Relaxed structures from a DFT study of a neutral Sn atom on Si's site in clean Si(001)-2×1, strained by −1.5% in its plane

They can include metastable forms and reference structures, such as a clean host or a free molecule. Learned potentials proposed many of the starting structures, and made any amorphous part.

A slab (H32Si223Sn), relaxed in r2SCAN+rVV10 with the first 64 atoms held:
256
Lattice="15.1441 0 0 0 15.1441 0 0 0 32.5" pbc="T T F"
H 1.122 1.893 6
H 2.664 1.893 6
H 4.908 1.893 6
H 6.45 1.893 6
H 8.694 1.893 6
H 10.236 1.893 6
H 12.48 1.893 6
H 14.022 1.893 6
H 1.122 5.679 6
H 2.664 5.679 6
H 4.908 5.679 6
H 6.45 5.679 6
H 8.694 5.679 6
H 10.236 5.679 6
H 12.48 5.679 6
H 14.022 5.679 6
H 1.122 9.465 6
H 2.664 9.465 6
H 4.908 9.465 6
H 6.45 9.465 6
H 8.694 9.465 6
H 10.236 9.465 6
H 12.48 9.465 6
H 14.022 9.465 6
H 1.122 13.251 6
H 2.664 13.251 6
H 4.908 13.251 6
H 6.45 13.251 6
H 8.694 13.251 6
H 10.236 13.251 6
H 12.48 13.251 6
H 14.022 13.251 6
Si 0 1.893 6.98
Si 3.786 1.893 6.98
Si 7.572 1.893 6.98
Si 11.358 1.893 6.98
Si 0 5.679 6.98
Si 3.786 5.679 6.98
Si 7.572 5.679 6.98
Si 11.358 5.679 6.98
Si 0 9.465 6.98
Si 3.786 9.465 6.98
Si 7.572 9.465 6.98
Si 11.358 9.465 6.98
Si 0 13.251 6.98
Si 3.786 13.251 6.98
Si 7.572 13.251 6.98
Si 11.358 13.251 6.98
Si 0 0 8.354
Si 3.786 0 8.354
Si 7.572 0 8.354
Si 11.358 0 8.354
Si 0 3.786 8.354
Si 3.786 3.786 8.354
Si 7.572 3.786 8.354
Si 11.358 3.786 8.354
Si 0 7.572 8.354
Si 3.786 7.572 8.354
Si 7.572 7.572 8.354
Si 11.358 7.572 8.354
Si 0 11.358 8.354
Si 3.786 11.358 8.354
Si 7.572 11.358 8.354
Si 11.358 11.358 8.354
Si 1.894 0 9.723
Si 5.679 0 9.73
Si 9.465 0 9.722
Si 13.251 0 9.73
Si 1.893 3.786 9.722
Si 5.679 3.786 9.729
Si 9.465 3.786 9.722
Si 13.251 3.786 9.73
Si 1.893 7.572 9.723
Si 5.679 7.572 9.73
Si 9.465 7.572 9.722
Si 13.251 7.572 9.73
Si 1.893 11.359 9.723
Si 5.679 11.358 9.73
Si 9.465 11.358 9.722
Si 13.251 11.358 9.73
Si 1.894 1.893 11.092
Si 5.68 1.893 11.106
Si 9.465 1.893 11.092
Si 13.251 1.893 11.106
Si 1.893 5.679 11.093
Si 5.679 5.679 11.106
Si 9.465 5.679 11.092
Si 13.251 5.679 11.107
Si 1.894 9.465 11.092
Si 5.68 9.465 11.106
Si 9.465 9.465 11.093
Si 13.251 9.465 11.107
Si 1.894 13.251 11.094
Si 5.679 13.251 11.106
Si 9.464 13.251 11.092
Si 13.249 13.251 11.106
Si 0.009 1.893 12.472
Si 3.779 1.894 12.473
Si 7.58 1.893 12.473
Si 11.349 1.894 12.473
Si 0.008 5.679 12.473
Si 3.779 5.679 12.474
Si 7.58 5.679 12.474
Si 11.349 5.679 12.474
Si 0.009 9.465 12.473
Si 3.779 9.465 12.473
Si 7.58 9.464 12.474
Si 11.349 9.466 12.474
Si 0.007 13.251 12.471
Si 3.78 13.251 12.475
Si 7.58 13.251 12.474
Si 11.348 13.252 12.473
Si 0.009 -0.001 13.844
Si 3.772 0.002 13.848
Si 7.581 0 13.848
Si 11.339 0.001 13.847
Si 0.017 3.785 13.847
Si 3.778 3.786 13.848
Si 7.59 3.785 13.848
Si 11.348 3.787 13.848
Si 0.008 7.572 13.847
Si 3.77 7.573 13.847
Si 7.581 7.571 13.848
Si 11.339 7.572 13.848
Si 0.017 11.359 13.846
Si 3.78 11.357 13.849
Si 7.589 11.357 13.848
Si 11.347 11.359 13.848
Si 5.677 0.002 15.199
Si 9.459 0.002 15.25
Si 13.246 0.003 15.191
Si 1.898 3.784 15.247
Si 5.685 3.785 15.197
Si 13.255 3.787 15.195
Si 1.888 7.571 15.246
Si 5.674 7.571 15.197
Si 13.245 7.574 15.194
Si 1.898 11.358 15.245
Si 5.687 11.356 15.199
Si 13.255 11.36 15.193
Si 1.889 15.141 15.243
Si 9.469 3.786 15.251
Si 9.459 7.572 15.25
Si 9.468 11.357 15.25
Si 1.888 1.888 16.627
Si 5.684 1.894 16.565
Si 9.463 1.894 16.637
Si 13.245 1.894 16.558
Si 1.893 5.678 16.631
Si 5.679 5.678 16.561
Si 9.464 5.679 16.636
Si 13.25 5.681 16.557
Si 1.888 9.465 16.629
Si 5.681 9.462 16.564
Si 9.463 9.464 16.636
Si 13.245 9.468 16.557
Si 1.903 13.25 16.631
Si 5.683 13.251 16.561
Si 9.465 13.252 16.633
Si 13.257 13.256 16.553
Si 3.819 1.878 17.963
Si 7.537 1.899 17.984
Si 11.393 1.897 17.975
Si 15.102 1.893 17.965
Si 3.823 5.672 17.971
Si 7.532 5.678 17.975
Si 11.396 5.684 17.971
Si 15.106 5.68 17.966
Si 3.819 9.463 17.964
Si 7.536 9.46 17.981
Si 11.393 9.467 17.973
Si 15.1 9.468 17.965
Si 3.831 13.245 17.976
Si 7.536 13.251 17.974
Si 11.402 13.259 17.961
Si 15.115 13.253 17.961
Si 11.444 0 19.344
Si 15.119 -0.001 19.337
Si 3.807 3.768 19.332
Si 11.384 3.794 19.347
Si 15.052 3.786 19.338
Si 3.856 7.572 19.338
Si 15.097 7.575 19.337
Si 3.828 11.348 19.348
Si 7.494 11.358 19.35
Si 11.401 11.371 19.334
Si 15.072 11.363 19.335
Si 7.544 0 19.351
Si 7.493 3.795 19.362
Si 7.539 7.564 19.357
Si 11.434 7.574 19.351
Si 3.878 15.138 19.352
Si 9.499 0.014 20.608
Si 1.853 3.775 20.593
Si 9.441 3.829 20.626
Si 1.906 7.574 20.592
Si 9.494 7.582 20.621
Si 1.871 11.353 20.6
Si 9.45 11.384 20.593
Si 1.927 15.142 20.602
Si 5.628 3.756 20.82
Si 13.216 3.793 20.827
Si 5.694 7.576 20.823
Si 13.276 7.571 20.834
Si 5.656 11.34 20.84
Si 13.232 11.369 20.813
Si 5.72 15.139 20.843
Si 13.292 15.141 20.819
Si 9.479 1.918 21.943
Si 1.828 5.675 21.929
Si 9.484 9.495 21.936
Si 1.901 13.247 21.949
Si 1.899 1.889 21.957
Si 9.488 5.712 22.002
Si 1.9 9.46 21.953
Si 9.471 13.266 21.967
Si 13.265 1.892 22.223
Si 5.529 5.665 22.185
Si 13.267 9.482 22.223
Si 13.261 13.253 22.239
Si 5.695 1.885 22.268
Si 13.23 5.678 22.259
Si 5.695 9.446 22.264
Si 5.687 13.235 22.25
Si 3.689 1.774 23.52
Si 11.277 1.798 23.479
Si 7.718 1.917 23.509
Si 0.102 2 23.505
Si 0.073 5.563 23.507
Si 3.589 5.787 23.479
Si 3.688 9.337 23.513
Si 11.282 9.39 23.482
Si 0.105 9.58 23.502
Si 7.72 9.556 23.493
Si 0.111 13.135 23.502
Si 7.671 13.07 23.53
Si 3.688 13.352 23.507
Si 11.275 13.378 23.514
Si 11.264 5.808 23.558
Sn 7.529 5.467 23.777
Si 2.76 3.768 24.247
Si 0.977 7.568 24.245
Si 10.368 11.379 24.245
Si 0.996 15.141 24.248
Si 8.599 15.051 24.214
Si 10.396 3.774 24.293
Si 2.801 11.346 24.251
Si 8.657 7.635 24.383
Si 10.798 0.021 24.997
Si 0.553 3.781 25.006
Si 3.186 7.557 25.007
Si 10.894 7.639 25.032
Si 8.162 11.314 25.027
Si 0.588 11.356 25.002
Si 3.205 15.132 25.006
Si 8.268 3.473 25.239

A slab (H32Si223Sn), relaxed in r2SCAN+rVV10 with the first 64 atoms held:
256
Lattice="15.1441 0 0 0 15.1441 0 0 0 32.5" pbc="T T F"
H 1.122 1.893 6
H 2.664 1.893 6
H 4.908 1.893 6
H 6.45 1.893 6
H 8.694 1.893 6
H 10.236 1.893 6
H 12.48 1.893 6
H 14.022 1.893 6
H 1.122 5.679 6
H 2.664 5.679 6
H 4.908 5.679 6
H 6.45 5.679 6
H 8.694 5.679 6
H 10.236 5.679 6
H 12.48 5.679 6
H 14.022 5.679 6
H 1.122 9.465 6
H 2.664 9.465 6
H 4.908 9.465 6
H 6.45 9.465 6
H 8.694 9.465 6
H 10.236 9.465 6
H 12.48 9.465 6
H 14.022 9.465 6
H 1.122 13.251 6
H 2.664 13.251 6
H 4.908 13.251 6
H 6.45 13.251 6
H 8.694 13.251 6
H 10.236 13.251 6
H 12.48 13.251 6
H 14.022 13.251 6
Si 0 1.893 6.98
Si 3.786 1.893 6.98
Si 7.572 1.893 6.98
Si 11.358 1.893 6.98
Si 0 5.679 6.98
Si 3.786 5.679 6.98
Si 7.572 5.679 6.98
Si 11.358 5.679 6.98
Si 0 9.465 6.98
Si 3.786 9.465 6.98
Si 7.572 9.465 6.98
Si 11.358 9.465 6.98
Si 0 13.251 6.98
Si 3.786 13.251 6.98
Si 7.572 13.251 6.98
Si 11.358 13.251 6.98
Si 0 0 8.354
Si 3.786 0 8.354
Si 7.572 0 8.354
Si 11.358 0 8.354
Si 0 3.786 8.354
Si 3.786 3.786 8.354
Si 7.572 3.786 8.354
Si 11.358 3.786 8.354
Si 0 7.572 8.354
Si 3.786 7.572 8.354
Si 7.572 7.572 8.354
Si 11.358 7.572 8.354
Si 0 11.358 8.354
Si 3.786 11.358 8.354
Si 7.572 11.358 8.354
Si 11.358 11.358 8.354
Si 1.893 0 9.723
Si 5.679 0 9.73
Si 9.465 0 9.722
Si 13.251 0 9.73
Si 1.893 3.786 9.723
Si 5.679 3.786 9.729
Si 9.465 3.786 9.722
Si 13.251 3.786 9.73
Si 1.893 7.572 9.722
Si 5.679 7.572 9.729
Si 9.465 7.572 9.722
Si 13.251 7.572 9.73
Si 1.893 11.358 9.723
Si 5.679 11.358 9.729
Si 9.465 11.358 9.722
Si 13.251 11.358 9.73
Si 1.893 1.893 11.093
Si 5.68 1.893 11.106
Si 9.465 1.893 11.093
Si 13.252 1.893 11.107
Si 1.893 5.679 11.093
Si 5.679 5.679 11.106
Si 9.465 5.679 11.092
Si 13.251 5.679 11.107
Si 1.893 9.465 11.092
Si 5.679 9.465 11.106
Si 9.465 9.465 11.092
Si 13.251 9.465 11.106
Si 1.893 13.251 11.093
Si 5.679 13.251 11.106
Si 9.464 13.251 11.092
Si 13.249 13.251 11.105
Si 0.009 1.893 12.474
Si 3.779 1.894 12.473
Si 7.58 1.893 12.473
Si 11.35 1.894 12.474
Si 0.008 5.68 12.474
Si 3.779 5.679 12.473
Si 7.58 5.679 12.474
Si 11.349 5.679 12.474
Si 0.009 9.464 12.473
Si 3.779 9.465 12.473
Si 7.58 9.464 12.473
Si 11.35 9.465 12.473
Si 0.006 13.251 12.472
Si 3.779 13.251 12.474
Si 7.58 13.251 12.473
Si 11.348 13.251 12.472
Si 3.773 0.001 13.848
Si 7.582 0 13.848
Si 11.34 0 13.847
Si 0.016 3.787 13.849
Si 3.778 3.787 13.847
Si 7.59 3.786 13.847
Si 11.349 3.787 13.848
Si 0.009 7.573 13.849
Si 3.771 7.572 13.848
Si 7.582 7.572 13.849
Si 11.34 7.573 13.848
Si 0.014 11.358 13.846
Si 3.776 11.357 13.847
Si 7.589 11.357 13.847
Si 11.346 11.359 13.847
Si 0.01 15.142 13.846
Si 5.678 0.001 15.199
Si 9.46 0.001 15.249
Si 13.246 0.001 15.193
Si 1.898 3.787 15.247
Si 5.685 3.786 15.195
Si 9.47 3.787 15.25
Si 13.255 3.788 15.197
Si 1.89 7.573 15.247
Si 5.675 7.572 15.198
Si 13.245 7.573 15.196
Si 1.895 11.359 15.245
Si 5.684 11.356 15.194
Si 9.468 11.357 15.249
Si 13.252 11.357 15.194
Si 1.891 15.141 15.245
Si 9.46 7.572 15.25
Si 1.89 1.89 16.627
Si 5.685 1.896 16.562
Si 9.468 1.894 16.635
Si 13.248 1.893 16.558
Si 1.894 5.68 16.633
Si 5.682 5.677 16.561
Si 9.468 5.68 16.636
Si 13.25 5.682 16.561
Si 1.885 9.468 16.629
Si 5.678 9.465 16.562
Si 9.461 9.465 16.636
Si 13.241 9.465 16.561
Si 1.902 13.249 16.633
Si 5.682 13.248 16.559
Si 9.466 13.251 16.633
Si 13.256 13.252 16.554
Si 3.821 1.884 17.961
Si 7.54 1.898 17.977
Si 11.396 1.897 17.974
Si 15.105 1.893 17.965
Si 3.826 5.679 17.97
Si 7.537 5.68 17.974
Si 11.397 5.682 17.976
Si 15.107 5.679 17.969
Si 3.817 9.473 17.963
Si 7.532 9.465 17.977
Si 11.388 9.46 17.979
Si 15.098 9.465 17.966
Si 3.833 13.244 17.976
Si 7.535 13.247 17.971
Si 11.4 13.253 17.962
Si 15.114 13.253 17.964
Si 15.116 0 19.339
Si 3.808 3.775 19.332
Si 15.054 3.784 19.339
Si 3.849 7.583 19.333
Si 15.087 7.573 19.341
Si 11.399 11.364 19.339
Si 15.074 11.361 19.335
Si 3.874 15.141 19.344
Si 7.543 15.141 19.341
Si 11.446 15.142 19.34
Si 7.509 3.792 19.357
Si 11.394 3.792 19.351
Si 7.536 7.571 19.351
Si 11.418 7.568 19.363
Si 3.835 11.353 19.358
Si 7.498 11.357 19.353
Si 1.855 3.777 20.596
Si 9.45 3.809 20.632
Si 1.899 7.575 20.59
Si 9.473 7.563 20.638
Si 1.873 11.355 20.603
Si 9.45 11.367 20.604
Si 1.927 15.141 20.599
Si 9.497 15.142 20.596
Si 13.289 0.002 20.823
Si 5.643 3.768 20.806
Si 13.225 3.79 20.836
Si 5.689 7.599 20.811
Si 13.265 7.562 20.842
Si 13.235 11.365 20.814
Si 5.718 15.137 20.829
Si 5.667 11.349 20.853
Si 9.561 1.891 21.937
Si 1.822 5.679 21.93
Si 1.904 1.887 21.955
Si 9.52 5.685 22.012
Si 1.902 9.46 21.952
Si 9.488 9.481 21.958
Si 1.905 13.25 21.952
Si 9.482 13.257 21.963
Si 5.678 1.893 22.239
Si 13.256 1.888 22.239
Si 5.511 5.683 22.156
Si 13.27 9.478 22.223
Si 13.268 13.251 22.232
Si 13.211 5.675 22.271
Si 5.706 9.454 22.281
Si 5.697 13.253 22.259
Si 3.692 1.775 23.52
Si 7.712 1.833 23.455
Si 11.281 1.876 23.525
Si 0.104 1.999 23.501
Si 0.064 5.563 23.506
Si 3.588 5.801 23.474
Si 3.688 9.343 23.513
Si 11.296 9.372 23.504
Si 0.108 9.576 23.501
Si 7.725 9.614 23.534
Si 0.113 13.138 23.503
Si 7.692 13.122 23.532
Si 3.694 13.361 23.511
Si 11.286 13.366 23.507
Si 11.242 5.678 23.583
Sn 7.484 5.663 23.781
Si 0.999 0 24.25
Si 2.772 3.777 24.239
Si 0.976 7.563 24.246
Si 2.799 11.353 24.246
Si 8.703 15.059 24.242
Si 10.388 11.369 24.256
Si 8.847 3.624 24.383
Si 8.766 7.74 24.391
Si 10.892 0.03 24.989
Si 11.047 3.742 24.989
Si 0.567 3.78 24.997
Si 3.188 7.563 25.01
Si 10.977 7.578 25.019
Si 0.589 11.356 24.999
Si 8.18 11.377 25.04
Si 3.211 15.137 25.013
